DFT results

HISS gives an O vacancy near the interface of orthorhombic Hf0.5Zr0.5O2(100) on amorphous Al2O3 (1.9 Å into the amorphous Al2O3 from interface 2, at a site bonded to 3 Al) (remark: one site in one model; a metastable level in HSE06; not converged with the cell's size; the same calculation in HSE06 missed its lab check) a transition level above valence band of orthorhombic Hf0.5Zr0.5O2 (+1/0) of 3.72 eV.
r²SCAN predicts that an O vacancy with added H near the interface of orthorhombic Hf₀.₅Zr₀.₅O₂(100) on amorphous SiO₂ (5.7 Å into the amorphous SiO2 from interface 1) (remark: one site in one model; the same calculation in HSE06 missed its lab check) has a transition level above valence band of orthorhombic Hf0.5Zr0.5O2 (+1/0) of 3.32 eV.